{"formula": "hydroxylated α-Al2O3(0001), with 15.3 bridging OH per nm²", "case": "reaction O-H* + HfCl4 → O-HfCl3* + HCl (first ligand exchange), 1.37 nm² cell", "xc": "rev-vdW-DF2//r2SCAN+rVV10", "remark": "r2SCAN+rVV10 missed its lab check on barriers", "activation energy with respect to the adsorbed reactant [eV]": 1.01, "E_TS relative to separated reactants [eV]": -1.34}